Crystal	Space group	Functional	Result
spinel zinc indate	-	r2SCAN+rVV10	D_calc 6.77 g/cm3; signed distance to the hull of all other phases (positive above) 32 meV/atom; cohesion energy 4.43 eV/atom
Nb2O2(Se2O5)(SeO3)2	Pc	r2SCAN+rVV10	D_calc 4.41 g/cm3
Zr6ReBi2	P-62m	DFT (PBEsol)	D_calc 9.62 g/cm3; signed distance to the hull of all other phases (positive above) -1 meV/atom; DOS at E_F 1.11 per eV per atom
CuGeAsSe	R3m	r2SCAN+rVV10	D_calc 5.61 g/cm3; signed distance to the hull of all other phases (positive above) -4 meV/atom; cohesion energy 3.67 eV/atom; DOS at E_F 0.12 per eV per atom
MnSb2 (manganese diantimonide)	I4/mcm	DFT (r2SCAN)	D_calc 7.38 g/cm3; signed distance to the hull of all other phases (positive above) 158 meV/atom; cohesion energy 2.76 eV/atom; DOS at E_F 0.42 per eV per atom
FeIr5Al6	Cmmm	DFT (r2SCAN)	D_calc 12.47 g/cm3; signed distance to the hull of all other phases (positive above) -12 meV/atom; cohesion energy 6.09 eV/atom; DOS at E_F 0.11 per eV per atom
Fe5Sn	P-3m1	DFT (PBEsol)	D_calc 8.86 g/cm3; signed distance to the hull of all other phases (positive above) 81 meV/atom; DOS at E_F 0.79 per eV per atom
La3Bi2Se	P-3m1	DFT (PBEsol)	D_calc 7.78 g/cm3; signed distance to the hull of all other phases (positive above) 17 meV/atom; DOS at E_F 0.38 per eV per atom
Sr7In3O2	Cmmm	DFT (PBEsol)	D_calc 4.96 g/cm3; signed distance to the hull of all other phases (positive above) 0 meV/atom; DOS at E_F 0.43 per eV per atom
Ca3Ni4Sn4	I-43m	DFT (r2SCAN)	D_calc 5.99 g/cm3; signed distance to the hull of all other phases (positive above) 16 meV/atom; cohesion energy 3.90 eV/atom; DOS at E_F 0.61 per eV per atom
RbSF5	Pnma	r2SCAN+rVV10	D_calc 3.23 g/cm3; signed distance to the hull of all other phases (positive above) -37 meV/atom; cohesion energy 3.37 eV/atom
Y3SiSe2	Immm	DFT (r2SCAN)	D_calc 5.12 g/cm3; signed distance to the hull of all other phases (positive above) -8 meV/atom; cohesion energy 5.43 eV/atom; DOS at E_F 0.28 per eV per atom